DFT-r2SCAN run on a-InGaO (In:Ga = 3:1), O atom (bonded to 3 In and 1 Ga; 3.25 Å from the defect) at an O vacancy holding one H (charge +1; as H on metal; the missing O was bonded to 4 In; nearest metals In at 2.1 Å, In at 2.2 Å, In at 2.3 Å, In at 3.0 Å and Ga at 3.3 Å) (remark: such values missed their lab check; a learned potential made the glass) finished: quadrupole coupling C_Q of ¹⁷O = 1.97 MHz, field-gradient asymmetry η = 0.50
ωB97M-V//ωB97X-D3(BJ) run on Cl⁻ formation from gaseous SiCl2(NCO) by electron-induced ion-pair dissociation, leaving SiCl(NCO)⁺ (remark: not checked against measurements) finished: thermochemical threshold energy at 0 K = 8.53 eV
DFT-r2SCAN run on amorphous InGaZnO4 of low density (4.75 g/cm³), In atom (bonded to 5 O; to 4 O without the defect; 3.06 Å from the defect) at interstitial H (charge +1; as a hydroxyl; nearest metals Zn at 2.6 Å, Zn at 2.6 Å and In at 3.1 Å) (remark: such values missed their lab check, which had only other elements; a learned potential made the glass) finished: quadrupole coupling C_Q of ¹¹⁵In = -319 MHz, field-gradient asymmetry η = 0.85
LAK on r2SCAN geometries run on a-InGaO (In:Ga = 1:5), O atom (bonded to 2 In and 1 Ga; 3.40 Å from the defect) at an O vacancy holding two H (charge 0; as two H on metals; the missing O was bonded to 1 In and 3 Ga; nearest metals Ga at 2.1 Å, Ga at 2.1 Å, In at 2.3 Å, Ga at 2.8 Å and In at 3.5 Å) (remark: such values missed their lab check; a learned potential made the glass) finished: quadrupole coupling C_Q of ¹⁷O = 5.15 MHz